Simulation summary

Crystal & Space group & Functional & Result \\
\hline
In2AgZn & Pm & PBEsol & mean density of states in a window of roughly ±0.2 eV centred on EF 0.315 states/eV per atom; Hill-averaged shear modulus GH 19.55 GPa; polycrystalline Young's modulus (Hill) 53.12 GPa; directionally averaged bare plasma frequency 8.189 eV; direction-averaged ρλ 9.809 10⁻¹⁶ Ω m²; isotropic Poisson ratio (VRH) 0.359 \\
MgCd2S2Se & I-4m2 & HSE06 & computed direct band gap 2.397 eV \\